First-principles data

[RPBE] N interstitial at the Σ3 (112)[1-10] symmetric tilt grain boundary in CsCl-type IrAl, solute coverage of one atom per 0.88 nm² (remark: not checked against measurements): most negative segregation energy from an interstitial site in bulk IrAl (negative if segregation is favoured) = -1.59 eV